{"compound": "isolated neutral Zr–Au atom pair", "system": "lowest of the calculated electronic states", "method": "scalar-relativistic r2SCAN", "highest occupied orbital eigenvalue ε_H at 0.8 Å [eV]": -3.57, "highest occupied orbital eigenvalue ε_H at 0.9 Å [eV]": -3.59, "highest occupied orbital eigenvalue ε_H at 1 Å [eV]": -3.57, "highest occupied orbital eigenvalue ε_H at 1.1 Å [eV]": -3.60, "highest occupied orbital eigenvalue ε_H at 1.2 Å [eV]": -3.65, "highest occupied orbital eigenvalue ε_H at 1.3 Å [eV]": -3.66}
{"compound": "isolated neutral Rh–Pt atom pair", "system": "lowest of the calculated electronic states", "method": "scalar-relativistic r2SCAN", "highest occupied orbital eigenvalue ε_H at 1.5 Å [eV]": -4.42, "highest occupied orbital eigenvalue ε_H at 1.6 Å [eV]": -4.40, "highest occupied orbital eigenvalue ε_H at 1.8 Å [eV]": -4.47, "highest occupied orbital eigenvalue ε_H at 2 Å [eV]": -4.57, "highest occupied orbital eigenvalue ε_H at 2.2 Å [eV]": -4.67}
{"compound": "isolated neutral Sb–Ba atom pair", "system": "lowest of the calculated electronic states", "method": "scalar-relativistic r2SCAN", "highest occupied orbital eigenvalue ε_H at 0.8 Å [eV]": -3.49, "highest occupied orbital eigenvalue ε_H at 0.9 Å [eV]": -3.66, "highest occupied orbital eigenvalue ε_H at 1 Å [eV]": -3.03, "highest occupied orbital eigenvalue ε_H at 1.1 Å [eV]": -2.32, "highest occupied orbital eigenvalue ε_H at 1.2 Å [eV]": -2.60, "highest occupied orbital eigenvalue ε_H at 1.3 Å [eV]": -2.56}
{"compound": "isolated neutral Co–Os atom pair", "system": "lowest of the calculated electronic states", "method": "scalar-relativistic r2SCAN", "highest occupied orbital eigenvalue ε_H at 0.8 Å [eV]": -4.75, "highest occupied orbital eigenvalue ε_H at 0.9 Å [eV]": -4.65, "highest occupied orbital eigenvalue ε_H at 1 Å [eV]": -4.52, "highest occupied orbital eigenvalue ε_H at 1.1 Å [eV]": -3.91, "highest occupied orbital eigenvalue ε_H at 1.2 Å [eV]": -3.96, "highest occupied orbital eigenvalue ε_H at 1.3 Å [eV]": -4.01}
{"compound": "isolated neutral Si–Sb atom pair", "system": "lowest of the calculated electronic states", "method": "scalar-relativistic r2SCAN", "highest occupied orbital eigenvalue ε_H at 0.7 Å [eV]": -2.97, "highest occupied orbital eigenvalue ε_H at 0.8 Å [eV]": -3.01, "highest occupied orbital eigenvalue ε_H at 0.9 Å [eV]": -3.32, "highest occupied orbital eigenvalue ε_H at 1 Å [eV]": -3.58, "highest occupied orbital eigenvalue ε_H at 1.1 Å [eV]": -3.80, "highest occupied orbital eigenvalue ε_H at 1.2 Å [eV]": -4.07}
{"compound": "an isolated pair of neutral B and Cd atoms", "system": "lowest electronic state found", "method": "scalar-relativistic r2SCAN", "highest occupied orbital eigenvalue ε_H at 1.5 Å [eV]": -5.00, "highest occupied orbital eigenvalue ε_H at 1.6 Å [eV]": -4.88, "highest occupied orbital eigenvalue ε_H at 1.8 Å [eV]": -4.82, "highest occupied orbital eigenvalue ε_H at 2 Å [eV]": -4.63, "highest occupied orbital eigenvalue ε_H at 2.2 Å [eV]": -4.47}
{"compound": "an isolated pair of neutral Al and Au atoms", "system": "lowest electronic state found", "method": "scalar-relativistic r2SCAN", "highest occupied orbital eigenvalue ε_H at 0.25 Å [eV]": -3.99, "highest occupied orbital eigenvalue ε_H at 0.3 Å [eV]": -3.54, "highest occupied orbital eigenvalue ε_H at 0.35 Å [eV]": -4.46, "highest occupied orbital eigenvalue ε_H at 0.4 Å [eV]": -5.69, "highest occupied orbital eigenvalue ε_H at 0.45 Å [eV]": -6.12, "highest occupied orbital eigenvalue ε_H at 0.5 Å [eV]": -5.90}
{"compound": "isolated neutral Li–Al atom pair", "system": "lowest of the calculated electronic states", "method": "scalar-relativistic r2SCAN", "highest occupied orbital eigenvalue ε_H at 2 Å [eV]": -3.51, "highest occupied orbital eigenvalue ε_H at 2.2 Å [eV]": -3.30}
{"compound": "isolated neutral B–Se atom pair", "system": "lowest of the calculated electronic states", "method": "scalar-relativistic r2SCAN", "highest occupied orbital eigenvalue ε_H at 0.35 Å [eV]": -2.42, "highest occupied orbital eigenvalue ε_H at 0.4 Å [eV]": -2.24, "highest occupied orbital eigenvalue ε_H at 0.45 Å [eV]": -2.25, "highest occupied orbital eigenvalue ε_H at 0.5 Å [eV]": -2.23, "highest occupied orbital eigenvalue ε_H at 0.6 Å [eV]": -2.18, "highest occupied orbital eigenvalue ε_H at 0.7 Å [eV]": -2.28}
{"compound": "isolated neutral Fe–Hg atom pair", "system": "lowest of the calculated electronic states", "method": "scalar-relativistic r2SCAN", "highest occupied orbital eigenvalue ε_H at 1.4 Å [eV]": -3.61, "highest occupied orbital eigenvalue ε_H at 1.5 Å [eV]": -3.61, "highest occupied orbital eigenvalue ε_H at 1.6 Å [eV]": -3.82, "highest occupied orbital eigenvalue ε_H at 1.8 Å [eV]": -3.93, "highest occupied orbital eigenvalue ε_H at 2 Å [eV]": -3.82, "highest occupied orbital eigenvalue ε_H at 2.2 Å [eV]": -3.66}
{"compound": "isolated neutral N–Ge atom pair", "system": "lowest of the calculated electronic states", "method": "scalar-relativistic r2SCAN", "highest occupied orbital eigenvalue ε_H at 0.4 Å [eV]": -2.40, "highest occupied orbital eigenvalue ε_H at 0.45 Å [eV]": -2.33, "highest occupied orbital eigenvalue ε_H at 0.5 Å [eV]": -2.23, "highest occupied orbital eigenvalue ε_H at 0.6 Å [eV]": -2.10, "highest occupied orbital eigenvalue ε_H at 0.7 Å [eV]": -1.70, "highest occupied orbital eigenvalue ε_H at 0.8 Å [eV]": -2.24}
{"compound": "an isolated pair of neutral Mn and Cu atoms", "system": "lowest electronic state found", "method": "scalar-relativistic r2SCAN", "highest occupied orbital eigenvalue ε_H at 0.25 Å [eV]": -6.53, "highest occupied orbital eigenvalue ε_H at 0.3 Å [eV]": -4.20, "highest occupied orbital eigenvalue ε_H at 0.35 Å [eV]": -4.01, "highest occupied orbital eigenvalue ε_H at 0.4 Å [eV]": -6.35, "highest occupied orbital eigenvalue ε_H at 0.45 Å [eV]": -5.29, "highest occupied orbital eigenvalue ε_H at 0.5 Å [eV]": -4.57}
{"compound": "isolated neutral La–Os atom pair", "system": "lowest of the calculated electronic states", "method": "scalar-relativistic r2SCAN", "highest occupied orbital eigenvalue ε_H at 0.4 Å [eV]": -3.99, "highest occupied orbital eigenvalue ε_H at 0.45 Å [eV]": -3.97, "highest occupied orbital eigenvalue ε_H at 0.5 Å [eV]": -3.28, "highest occupied orbital eigenvalue ε_H at 0.6 Å [eV]": -3.43, "highest occupied orbital eigenvalue ε_H at 0.7 Å [eV]": -3.91, "highest occupied orbital eigenvalue ε_H at 0.8 Å [eV]": -2.18}
{"compound": "isolated neutral P–Os atom pair", "system": "lowest of the calculated electronic states", "method": "scalar-relativistic r2SCAN", "highest occupied orbital eigenvalue ε_H at 2 Å [eV]": -5.06}
{"compound": "isolated neutral Cd–Ta atom pair", "system": "lowest of the calculated electronic states", "method": "scalar-relativistic r2SCAN", "highest occupied orbital eigenvalue ε_H at 1.5 Å [eV]": -4.64, "highest occupied orbital eigenvalue ε_H at 1.6 Å [eV]": -4.48, "highest occupied orbital eigenvalue ε_H at 1.8 Å [eV]": -3.93, "highest occupied orbital eigenvalue ε_H at 2 Å [eV]": -3.61, "highest occupied orbital eigenvalue ε_H at 2.2 Å [eV]": -3.43, "highest occupied orbital eigenvalue ε_H at 2.4 Å [eV]": -3.64}
{"compound": "isolated neutral He–O atom pair", "system": "lowest of the calculated electronic states", "method": "scalar-relativistic r2SCAN", "highest occupied orbital eigenvalue ε_H at 0.25 Å [eV]": -11.47, "highest occupied orbital eigenvalue ε_H at 0.3 Å [eV]": -11.17, "highest occupied orbital eigenvalue ε_H at 0.35 Å [eV]": -10.89, "highest occupied orbital eigenvalue ε_H at 0.4 Å [eV]": -10.61, "highest occupied orbital eigenvalue ε_H at 0.45 Å [eV]": -10.33, "highest occupied orbital eigenvalue ε_H at 0.5 Å [eV]": -10.06}
{"compound": "isolated neutral Kr–Hf atom pair", "system": "lowest of the calculated electronic states", "method": "scalar-relativistic r2SCAN", "highest occupied orbital eigenvalue ε_H at 0.8 Å [eV]": -3.93, "highest occupied orbital eigenvalue ε_H at 0.9 Å [eV]": -4.14, "highest occupied orbital eigenvalue ε_H at 1 Å [eV]": -4.34, "highest occupied orbital eigenvalue ε_H at 1.1 Å [eV]": -4.07, "highest occupied orbital eigenvalue ε_H at 1.2 Å [eV]": -4.15, "highest occupied orbital eigenvalue ε_H at 1.3 Å [eV]": -3.75}
{"compound": "system of two uncharged K atoms in free space", "system": "lowest of the calculated electronic states", "method": "scalar-relativistic r2SCAN", "highest occupied orbital eigenvalue ε_H at 0.5 Å [eV]": -4.07, "highest occupied orbital eigenvalue ε_H at 0.6 Å [eV]": -5.68, "highest occupied orbital eigenvalue ε_H at 0.7 Å [eV]": -4.29, "highest occupied orbital eigenvalue ε_H at 0.8 Å [eV]": -4.45, "highest occupied orbital eigenvalue ε_H at 0.9 Å [eV]": -3.47, "highest occupied orbital eigenvalue ε_H at 1 Å [eV]": -3.18}
{"compound": "an isolated pair of neutral He and Lu atoms", "system": "lowest electronic state found", "method": "scalar-relativistic r2SCAN", "highest occupied orbital eigenvalue ε_H at 0.8 Å [eV]": -3.53, "highest occupied orbital eigenvalue ε_H at 0.9 Å [eV]": -3.40, "highest occupied orbital eigenvalue ε_H at 1 Å [eV]": -3.31, "highest occupied orbital eigenvalue ε_H at 1.1 Å [eV]": -3.24, "highest occupied orbital eigenvalue ε_H at 1.2 Å [eV]": -3.18, "highest occupied orbital eigenvalue ε_H at 1.3 Å [eV]": -3.13}
{"compound": "isolated neutral Be–Ge atom pair", "system": "lowest of the calculated electronic states", "method": "scalar-relativistic r2SCAN", "highest occupied orbital eigenvalue ε_H at 0.35 Å [eV]": -8.04, "highest occupied orbital eigenvalue ε_H at 0.4 Å [eV]": -7.87, "highest occupied orbital eigenvalue ε_H at 0.45 Å [eV]": -7.60, "highest occupied orbital eigenvalue ε_H at 0.5 Å [eV]": -7.29, "highest occupied orbital eigenvalue ε_H at 0.6 Å [eV]": -6.86, "highest occupied orbital eigenvalue ε_H at 0.7 Å [eV]": -6.63}
{"compound": "isolated neutral Nb–Ba atom pair", "system": "lowest of the calculated electronic states", "method": "scalar-relativistic r2SCAN", "highest occupied orbital eigenvalue ε_H at 1.4 Å [eV]": -3.54, "highest occupied orbital eigenvalue ε_H at 1.5 Å [eV]": -2.90, "highest occupied orbital eigenvalue ε_H at 1.6 Å [eV]": -2.96, "highest occupied orbital eigenvalue ε_H at 1.8 Å [eV]": -2.70, "highest occupied orbital eigenvalue ε_H at 2 Å [eV]": -2.96, "highest occupied orbital eigenvalue ε_H at 2.2 Å [eV]": -3.20}
{"compound": "isolated neutral Si–Sr atom pair", "system": "lowest of the calculated electronic states", "method": "scalar-relativistic r2SCAN", "highest occupied orbital eigenvalue ε_H at 1.1 Å [eV]": -3.60, "highest occupied orbital eigenvalue ε_H at 1.2 Å [eV]": -3.62, "highest occupied orbital eigenvalue ε_H at 1.3 Å [eV]": -3.65, "highest occupied orbital eigenvalue ε_H at 1.4 Å [eV]": -3.64, "highest occupied orbital eigenvalue ε_H at 1.5 Å [eV]": -3.58, "highest occupied orbital eigenvalue ε_H at 1.6 Å [eV]": -3.49}
{"compound": "an isolated pair of neutral Cl and Nb atoms", "system": "lowest electronic state found", "method": "scalar-relativistic r2SCAN", "highest occupied orbital eigenvalue ε_H at 1.2 Å [eV]": -3.49, "highest occupied orbital eigenvalue ε_H at 1.3 Å [eV]": -4.07, "highest occupied orbital eigenvalue ε_H at 1.4 Å [eV]": -4.11, "highest occupied orbital eigenvalue ε_H at 1.5 Å [eV]": -4.02, "highest occupied orbital eigenvalue ε_H at 1.6 Å [eV]": -4.05, "highest occupied orbital eigenvalue ε_H at 1.8 Å [eV]": -3.38}
{"compound": "an isolated pair of neutral Ni and Bi atoms", "system": "lowest electronic state found", "method": "scalar-relativistic r2SCAN", "highest occupied orbital eigenvalue ε_H at 0.35 Å [eV]": -3.02, "highest occupied orbital eigenvalue ε_H at 0.4 Å [eV]": -4.24, "highest occupied orbital eigenvalue ε_H at 0.45 Å [eV]": -3.73, "highest occupied orbital eigenvalue ε_H at 0.5 Å [eV]": -3.65, "highest occupied orbital eigenvalue ε_H at 0.6 Å [eV]": -4.22, "highest occupied orbital eigenvalue ε_H at 0.7 Å [eV]": -5.19}